DFT results

| formula | symmetry | case | method | remark | result |
|---|---|---|---|---|---|
| fcc Ir Σ5 (210)[001] symmetric tilt grain boundary with Al segregant | - | substitutional solute on the Ir site, 6.05 atoms nm⁻² | PBEsol + spin-orbit coupling + Landauer transport | the same calculation in r2SCAN missed its lab check on pure metals' clean boundaries; may not be converged | specific resistance added to the clean boundary's 0.522 fΩ m²; specific resistance 1.02 fΩ m²; mean electron reflection probability 66.6 %; Landauer conductance per area 0.6541 ×10¹⁵ S/m² |
| near-interface Si dangling bond backed by three N, Si3N4 on the polar faces of GaN | - | 1.0 Å into the amorphous Si3N4 from interface 2, the N face, (000-1), of GaN against Si3N4, total charge 0, reaction: Si-H + H2O → Si-OH + H2 | r²SCAN + harmonic transition-state theory | one path at one site in one model; only H's modes are counted; no tunnelling; not checked against measurements | kinetic isotope effect on the forward rate, hydrogen over deuterium (at 125 °C) 4.8; kinetic isotope effect on the forward rate, hydrogen over deuterium (at 400 °C) 2.7; kinetic isotope effect on the reverse rate, hydrogen over deuterium (at 125 °C) 2.3; kinetic isotope effect on the reverse rate, hydrogen over deuterium (at 400 °C) 2.1 |
| Al-terminated CsCl-type NiAl(111) with one adsorbed O atom per cell | - | 128 Å² surface cell | PBEsol + Boltzmann transport | the same calculation in r2SCAN missed its lab check on pure metals | diffuseness 1 - p of electron scattering (share of drift momentum lost, 0 if specular) 0.789; added resistivity times thickness per surface of a thick film 12.35 μΩ cm nm; diffuse-scattering cross-section per defect 3.1 Å²; rise in resistivity times thickness over the clean surface's, scaled to one defect per nm² 0.48 μΩ cm nm |
| clean (0001) surface of ruthenium versus AlN(0001) with 3/4 ML of NH2 and 1/4 ML of NH3 bound atop the surface Al atoms | - | initial uptake of bis(2,4-dimethylpentadienyl)ruthenium with no inhibitor, precursor supplied at 10 Pa | transition-state theory on rev-vdW-DF2//r²SCAN+rVV10 (no better than guessing on published processes) | this method missed its lab check on sticking probabilities; first steps on ideal surfaces, not a film's selectivity; this approach missed its lab check on selectivity; uptake on AlN is rough; uptake on Ru(0001) may be too high | log10 of the uptake rate on Ru(0001) over that on AlN (150 °C) 29.5; log10 of the uptake rate on Ru(0001) over that on AlN (250 °C) 24.8; log10 of the uptake rate on Ru(0001) over that on AlN (350 °C) 21.5 |
| tungsten | #229 | under [110] uniaxial tensile stress | r2SCAN | - | strain energy (at 1% tensile strain) 2.0 meV/atom; strain energy (at 2.5% tensile strain) 12.4 meV/atom; strain energy (at 5% tensile strain) 48.0 meV/atom; strain energy (at 7.5% tensile strain) 103.9 meV/atom; strain energy (at 10% tensile strain) 176.2 meV/atom; strain energy (at 12.5% tensile strain) 260.5 meV/atom |
| aqueous cleavage of the Si-O bond of SiF3-OSO2OH (a cluster model of SiO2 in sulfuric acid) by F⁻ | - | 3 extra explicit H2O, [etchant] = 1 M, associative pathway | r²SCAN-D4/SMD//B3LYP-D4 | this method missed its lab check; in ωB97M-V/SMD it lies below a neighboring minimum, so is no barrier from that side | Gibbs energy of the third transition state relative to the separated reactants (2 H transfers, 25 °C) -120.7 kJ/mol |
| vacancy of Sb beside a vacancy of Sb in free-standing monolayer antimonene (buckled honeycomb) | - | - | r²SCAN+rVV10 + spin-orbit coupling | such values missed their lab check | transition level above valence band (0/-1) 1.15 eV; transition level below conduction band (0/-1) 0.09 eV; transition level relative to the vacuum level (0/-1) -3.66 eV |
| gas-phase dissociative ionization e⁻ + nBuSH → CH3CH2CH2CHSH + H⁺ + 2 e⁻ | - | parent molecule: 1-butanethiol | B2GP-PLYP-D3(BJ)//ωB97X-D3(BJ) | not checked against measurements | thermochemical threshold energy at 0 K 17.46 eV |
| hydroxylated m-HfO2(-111) with 2.3 terminal and 2.3 bridging OH groups per nm² | - | band of the torsion of CH3 bonded to N (mixed with the torsion of CH3 bonded to Si; the lower in wavenumber of 2 such; one mode per cell) at the reacting site after the step O-H* + SiMe2(NMe2)2 → O-SiMe2(NMe2)* + HNMe2, computational cell 1.3 nm² in area | PBEsol | not checked against measurements; the product may have lower forms; rough, from few k-points | infrared intensity (per cell, summed over both in-plane directions) 9.6 km/mol |
| single gas-phase pair of neutral Ne and Si atoms | - | most stable electronic state found, plus sign indicates excess positive charge on the Si side | scalar-relativistic r²SCAN | - | dipole moment (0.8 Å apart) -3.69 D; dipole moment (0.9 Å apart) -3.95 D; dipole moment (1 Å apart) -4.06 D; dipole moment (1.1 Å apart) -4.05 D; dipole moment (1.2 Å apart) -3.93 D; dipole moment (1.3 Å apart) -3.73 D |
| reaction C5H6* → C5H5* + H* on the Ru(10-11) surface | - | - | r²SCAN+rVV10//rev-vdW-DF2 | not checked against measurements | reaction energy (each species adsorbed separately) -0.70 eV |
| hydroxylated β-Ga2O3(010) surface (5.8 terminal OH nm⁻², 5.8 bridging OH nm⁻²) after substitution of F for 2.9 OH nm⁻² | - | periodic surface cell, 1.37 nm² in area | r²SCAN+rVV10 | - | shift of the vacuum level from the unmodified surface (against the potential deep in the slab) 0.77 eV |